First-principles data

Crystal, Space group, System, Theory, Remark, Result
HfO4Zr, Pc, "N(O), O site, 2 Hf + 1 Zr neighbours at a mean 2.11 Å, net moment 0 μB at charge +1 and 1 μB at charge 0", HISS, a lower electronic state was found; one charge is never the lowest (negative U); such values missed their lab check, "relaxation energy (charge +1, from the geometry of charge 0) 2.46 eV"
reaction Ru(PhEt)(chd)(g) + O3(g) → Ru(s) + PhEt(g) + C6H6(g) + O2(g) + H2O(g), -, "PhEt: ethylbenzene, chd: 1,3-cyclohexadiene", optB88-vdW//rev-vdW-DF2, "this method missed its lab check, putting depositions too far uphill", electronic reaction energy -4.86 eV; reaction free energy with each gas at 1 bar (200 °C) -6.45 eV; reaction free energy with each gas at 1 bar (300 °C) -6.78 eV; reaction free energy with each gas at 1 bar (400 °C) -7.10 eV
ethanol on bare TiC(100), -, "non-dissociative adsorption, θ = 0.82 nm⁻²", vdW-DF2, the same calculation in r2SCAN+rVV10 missed its lab check, adsorption energy (negative if bound) -0.70 eV
individual Al atom on the (100) surface of Nb, -, -, r²SCAN+rVV10, this method missed its lab check on barriers, hopping diffusion barrier in the easiest direction 1.216 eV; barrier for exchange with a surface atom 1.398 eV
"one N atom on free-standing monolayer 1H-WS2 with two S vacancies, one in each face and as close as they can be", -, -, RPBE-D3(0) on r²SCAN+rVV10 geometries, "r2SCAN+rVV10 missed the one such barrier measured; bonds of the sheet break open; only between two bound sites, not for getting free; leaving the opening costs more; partly strain, at r2SCAN+rVV10's lattice constant", barrier to pass through the sheet from where it lands 0.38 eV
a single W adatom on Cu(100) with Co in a quarter of its top layer, -, -, transition-state theory on RPBE, "not checked against measurements; the adatom is metastable, as it's lower once it enters or rearranges the surface; probably depends on the cell's size; functionals disagree on its spin; the added element's arrangement is assumed; the prefactor is assumed, and may be tenfold off", rate per path of exchange with a surface atom (25 °C) 200000 s⁻¹; rate per path of exchange with a surface atom (100 °C) 8.1e+06 s⁻¹; rate per path of exchange with a surface atom (250 °C) 5.9e+08 s⁻¹; rate per path of exchange with a surface atom (400 °C) 6.8e+09 s⁻¹
rutile O2Ti, -, "vanadium substituting for Ti, total magnetic moment 0 μB for q = +1 and 1 μB for q = 0", HISS, depends on the cell's size; such values missed their lab check, vertical emission energy if radiative (electron capture at charge +1) 0.99 eV; vertical photoionization energy (electron release from charge 0) 3.76 eV
amorphous gallium zinc oxide with an atomic Ga:Zn ratio of 1:5, -, "O atom (neighbours Ga at 1.84 Å (which has 4 O), Zn at 1.90 Å (3 O), Zn at 1.95 Å (4 O); 2.86 Å from the defect) at an O vacancy (charge 0; the missing O was bonded to 4 Zn; nearest metals Zn at 1.6 Å, Zn at 1.7 Å, Zn at 1.7 Å, Zn at 2.0 Å and Zn at 3.1 Å)", r²SCAN with a full core hole, such values missed their lab check; a learned potential made the glass, shift of the onset of the O K-edge absorption (relative to the same atom without the defect) -0.21 eV; shift of the centroid of the O K-edge absorption (relative to the same atom without the defect) -0.02 eV
amorphous indium gallium oxide with an atomic In:Ga ratio of 1:2, -, "O atom (bonded to 3 In and 1 Ga; 3.10 Å from the defect) at an O vacancy (charge +2; the missing O was bonded to 2 Ga; nearest metals Ga at 2.2 Å, Ga at 2.7 Å, Ga at 2.9 Å, In at 3.4 Å and In at 3.5 Å)", HSE06 on r²SCAN geometries, such values missed their lab check; a learned potential made the glass, quadrupole coupling C_Q of ¹⁷O -1.95 MHz
a-SiO2 with 1.4 free OH/nm², -, "reaction Si(hfac)4* + 4 H* (on O) → Si vacancy holding 4 H + Si(hfac)4(g) at a top Si atom (originally bonded to 4 O), 1.45 nm² surface cell", r²SCAN+rVV10, "not checked against measurements; a state may be metastable; another Si also takes a fifth neighbour, which the equation doesn't show; crowded by its periodic images; one patch of a glass that a learned potential made; the site is in a strained three-membered ring; the surface is metastable, as it has a lower form", desorption energy of the etch product 1.73 eV
initially clean Si(111)-(2×2) adatom–rest-atom surface after adsorption of 1.3 Cl atoms per nm², -, "reaction 1/2 Cl2(g) → Cl(surface), 1.53 nm² surface cell", r²SCAN+rVV10, this method missed its lab check on metals, mean reaction energy (from zero up to this coverage) -2.78 eV
tetragonal PbTiO3, P4mm, "Ni on Ti's site, in the growth that favours it most, with chemical potentials relative to the elements of -1.31 eV for Ni and -8.05 eV for Ti", r²SCAN with HSE06 band edges, a lower state may be missing; not checked against measurements, formation energy with Fermi level at valence band top (charge -3) 6.25 eV; formation energy with Fermi level at valence band top (charge -4) 9.25 eV
"silicon-doped zinc blende ZnO, 4.17% of cation sites, with vacancy compensation on 4.17% of cation sites", -, "stress-free, Zn44Si2O48 SQS supercell, one configuration", DFT-LDA, not checked against measurements, lattice constant a 4.477 Å
"Ir(111), with a quarter layer of O in fcc hollows (2×2)", -, "C atom (bonded to 3 H and N; C-N 1.45 Å) of intact adsorbed AlH3(NMe3), coverage 0.98 per nm²", RPBE ΔSCF on r²SCAN+rVV10 geometries, "its lab check passed, but had no case like this; at best metastable, as a reacted form is lower", "core-level C 1s binding energy (from the Fermi level, calibrated to one measured line) 284.38 eV"
Cu2O, Pn-3m, Ti(Cu), r²SCAN with HSE06 band edges, "spin-orbit coupling matters here, and is left out; less sure for a partly filled d or f shell; this method missed its lab check", transition level above valence band (+1/0) 1.16 eV; transition level below conduction band (+1/0) 0.87 eV
NTa, P-62m, "Sc(Ta), most favorable crystallographically distinct site, rich conditions limited only by the pure elements or spontaneous vacancies, no other intermetallics or compounds included", r²SCAN, not checked against measurements; may not be converged with the cell's size, "solution energy (Ta-rich, Sc from bulk Sc) -2.00 eV; solution energy (N-rich, Sc from bulk Sc) -4.70 eV"
amorphous indium gallium oxide with an atomic In:Ga ratio of 1:1, -, "Ga atom (bonded to 4 O; 3.90 Å from the defect) at an O vacancy holding one H (charge +1; as H on metal; the missing O was bonded to 1 In and 2 Ga; nearest metals Ga at 1.6 Å, In at 2.1 Å, Ga at 2.1 Å, In at 3.5 Å and Ga at 3.7 Å)", r²SCAN, such values missed their lab check; a learned potential made the glass, quadrupole coupling C_Q of ⁷¹Ga -12.4 MHz; field-gradient asymmetry η 0.43
O interstitial near the interfaces of HfO2 on SiO2 on Si(001), -, "1.9 Å into the amorphous HfO2 from interface 2, the first interface of SiO2 with HfO2, bonded to 2 Hf + 1 O at charge 0, bonded to 3 Hf at charge -2, Fermi level at the VBM of Si, against O2 molecules", r²SCAN, one site in one model; not checked against measurements, formation energy (charge 0) 0.34 eV; formation energy (charge -2) -3.16 eV
reaction MoCp(CO)2(NO)* → Mo(CO)2(NO)* + (Cp)* on Mo(110) precovered with 6.8 O per nm², -, surface cell area 1.75 nm², RPBE//rev-vdW-DF2, DFT didn't follow the whole path; the saddle is mainly another motion than the bond's breaking; the clean surface's value is doubtful, "energy of the transition state less that on the clean surface, both relative to the gas 1.84 eV"
TiB2, P6/mmm, "Sn migration by the vacancy mechanism, on Ti's site, paired with a vacancy of Ti, rich limits set by the pure elements or spontaneous vacancies, ignoring other compounds", r²SCAN, this method missed its lab check; may not be converged with the cell's size; an upper bound; diffusion in real samples may be far faster, activation energy of diffusion with equilibrium vacancies (Ti-rich) 10.38 eV; activation energy of diffusion with equilibrium vacancies (B-rich) 7.02 eV
amorphous Ga-Zn oxide (Ga:Zn = 1:1), -, "O atom (bonded to 1 Ga and 3 Zn; 3.24 Å from the defect) at an O vacancy holding one H (charge +1; as H on metal; the missing O was bonded to 2 Ga and 1 Zn; nearest metals Ga at 1.6 Å, Ga at 2.0 Å, Zn at 2.5 Å, Zn at 3.1 Å and Zn at 3.3 Å)", r²SCAN, such values missed their lab check; a learned potential made the glass, quadrupole coupling C_Q of ¹⁷O -3.97 MHz; field-gradient asymmetry η 0.53
wurtzite AlN, P63mc, "Sr(Al), charge 0, spin 1/2, about Cs symmetry, nucleus: Al with 4 N at 1.87 to 1.90 Å, 3.19 Å from the atom with the most spin", PBEsol on HSE06 geometries, -, quadrupole coupling eQVzz/h of ²⁷Al 2.11 MHz; net spin on the atom (in its Voronoi cell) 0.000 electrons
(110) surface of CuI, -, "reaction Cu(PMe3)2* + I* → Cu vacancy + CuI(PMe3)2(g) at a top Cu atom (originally bonded to 3 I), 1.52 nm² surface cell", r²SCAN+rVV10, not checked against measurements; includes a rearrangement of the surface; the vacancy's form may be peculiar to r2SCAN+rVV10, desorption energy of the etch product 2.70 eV
outward transport of fluorine atoms at the ZrSi2 (021) facet terminated by silicon, -, "axes c < a < b, weakest-bound atom of a 4.9 F atoms/nm² adlayer (3 per cell), others kept on the surface, from its most stable site 2.58–5.16 Å deep to its most stable site within 2.58 Å below the surface", r²SCAN+rVV10 on rescaled rev-vdW-DF2 geometries, not checked against measurements; the saddle leads to a state with another adatom moved, overall barrier (without zero-point energy) 0.59 eV